Computed values

* wurtzite AlN with Y on 16.7% of the cation sites, (0001) film at +3% biaxial strain, one quasi-random Al40Y8N48 cell: DFT (r2SCAN) (remark: not checked against measurements) lattice constant a 3.325 Å, lattice constant c 4.959 Å
* TiO2:Er,Ta (rutile, 1 Er_Ti + 1 Ta_Ti in 8 f.u.), lowest arrangement found, stress-free, space group Cm, the ideal rutile cell's axes a ≤ b: DFT (LDA) (remark: not checked against measurements) lattice constant a 4.642 Å, lattice constant b 4.642 Å, lattice constant c 2.998 Å, volume per formula unit 32.28 Å³, largest deviation of a cell angle from 90° 1.4 degrees
* AlN in the flat-layer P6_3/mmc-type hexagonal structure (planarity imposed), with B on 16.7% and Y on 16.7% of cation sites, stress-free, one quasi-random Al32B8Y8N48 cell: r²SCAN+rVV10 (remark: not checked against measurements) lattice constant a 3.365 Å, lattice constant c 4.509 Å
* 8-formula-unit SrTiO3 perovskite supercell with 4 Ca substituted for Sr, one quasi-random cell, (001) film at -3% biaxial strain, space group P42mc, pseudocubic axes a ≤ b: DFT-PBEsol (remark: not checked against measurements; for one orientation of the dopants) lattice constant a 3.747 Å, lattice constant b 3.747 Å, lattice constant c 4.096 Å, volume per formula unit 57.51 Å³